{"compound": "hexagonal BN", "system": "O-H pair (O_N–H_i), at the measured lattice, charge +1, spin 1/2, about Cs symmetry, nucleus: B with 3 N at 1.44 to 1.46 Å, 2.35 Å from the atom with the most spin, mean of 2 alike", "method": "r2SCAN on HSE06 geometries", "¹¹B quadrupolar coupling constant CQ [MHz]": 3.74, "spin density integrated over the atom's Voronoi cell [electrons]": 0.004}
{"compound": "4H-SiC", "system": "B-Cl pair (BC–ClC), 4H polytype, charge +1, spin 1/2, on the hexagonal site of C and the quasi-cubic site of C, about Cs symmetry, nucleus: B with 4 Si at 1.85 to 1.94 Å, part of the defect, 5.39 Å from the atom with the most spin", "method": "hybrid DFT (HSE06)", "¹¹B quadrupolar coupling constant CQ [MHz]": -0.44, "quadrupolar asymmetry parameter ηQ": 0.16, "spin density integrated over the atom's Voronoi cell [electrons]": 0.001}